formula; system; method; remark; Ea relative to separately adsorbed reactants [eV]
ALD surface step (CH3)2NNH2* + O* → CH3N(CH2)NH2* + OH* on Mo(110) with 10.7 nm⁻² of preadsorbed O; in-plane cell area 1.12 nm²; r²SCAN+rVV10//rev-vdW-DF2; "the same calculation in rev-vdW-DF2 missed its lab check on clean surfaces' barriers; the layer rearranges into a higher form than its reference, and a lower one may exist; the layer has a lower arrangement that the search missed"; 2.02